Within r2SCAN, nitrogen incorporated in place of oxygen in an amorphous In-Ga-O network (In-to-Ga ratio of 1 to 2) (O site originally coordinated by three Ga at 1.93, 1.95 and 1.97 Å and one In at 2.15 Å) (remark: a learned potential made the glass; not checked against measurements, and a related check on crystals missed; one site in one model; may include the glass's own relaxation; includes a lasting rearrangement of the glass) is found to have a transition level above valence band (+1/-1) of 1.29 eV.